Simulation summary

We ran HSE06+D3(BJ) on C4H16Cl4FeN2 [No. 14] (at 1.5 gigapascals) and found that its net spin moment is 0.1 μB/atom.